Compound	Space group	Theory	Remark	Relative energy E_rel (reference: R3m structure) [meV per atom]
SiC (carborundum)	No. 187	GGA-PBE	doubtful: it includes the strain energy of another functional's geometry	1305